Calculated properties

* Si dangling bond backed by three C near the nitrided SiO2/4H-SiC interface on the polar faces, 0.7 Å into the 4H-SiC from interface 1, the Si face, (0001), of 4H-SiC against nitrided SiO2, total charge 0, reaction: Si• + NH3 → Si-NH2 + H: LC-ωPBE (remark: one path at one site in one model; the bonds that change differ from those named; not checked against measurements) saddle-point energy relative to the neutral dangling bond and NH3 at infinite separation 1.07 eV, EFS − E(DB⁰) − E(NH3, gas) 0.55 eV